First-principles data

MoO2(CH3C(O)CHC(CH2)O)(acac) adsorbed on Mo(321), acac: acetylacetonate
functional: r²SCAN+rVV10//rev-vdW-DF2
remark: the same calculation in rev-vdW-DF2 missed its lab check
formation energy (reference phases: Mo(s), CH₄(g), H₂O(g), H₂(g)): 2.96 eV

Ir(cyclo[C(CHCH3)CHCHCHCH])(cod) adsorbed on Ir(111), cod: 1,5-cyclooctadiene
functional: RPBE//rev-vdW-DF2
remark: the same calculation in rev-vdW-DF2 missed its lab check
reaction energy of formation from solid iridium, gaseous CH₄ and gaseous H₂: 17.09 eV

interstitial O in amorphous InGaZnO4 (cooled at 270 K/ps), at a site where it rests at charge 0 as a peroxide ion, with O bonded to Zn at 1.94 Å, Zn at 1.98 Å, and O bonded to Zn at 1.93 Å, In at 2.15 Å, Fermi level at the conduction band minimum, against ½O2
functional: DD-PBE0
remark: a learned potential made the glass; not checked against measurements, and a related check on crystals missed; a single hole may be bound too weakly; one site in one model
energy of formation for charge state -1: -0.01 eV

interstitial F in amorphous Ga2O3, at a site where it rests at charge -1 as a fluoride ion, with F bonded to Ga at 1.95 Å, Ga at 1.98 Å, Fermi level at the conduction band minimum, against ½F2
functional: DD-PBE0
remark: a learned potential made the glass; not checked against measurements; one site in one model
energy of formation for charge state -1: -4.45 eV

COOH adsorbed on Ru(10-11)
functional: rev-vdW-DF2
remark: this method missed its lab check
reaction energy to form it from the gases H₂O, CH₄ and H₂: 0.77 eV

SiFN(CH₃)₂ on Si-terminated CoSi₂(111)
functional: RPBE//rev-vdW-DF2
remark: the same calculation in rev-vdW-DF2 missed its lab check
formation energy, gas references CH₄, NH₃, SiH₄, HF and H₂: 0.68 eV

Mo(cyclo[CCHCHCHCH])Cp adsorbed on Mo/N-terminated β-Mo2N(001)
functional: r²SCAN+rVV10//rev-vdW-DF2
remark: the same calculation in rev-vdW-DF2 missed its lab check
reaction energy of formation from solid molybdenum, gaseous CH₄ and gaseous H₂: 9.96 eV

SiCHCH₂ adsorbed on the Cu (111) facet
functional: optB88-vdW//rev-vdW-DF2
remark: the same calculation in rev-vdW-DF2 missed its lab check
reaction energy to form it from the gases CH₄, SiH₄ and H₂: 2.27 eV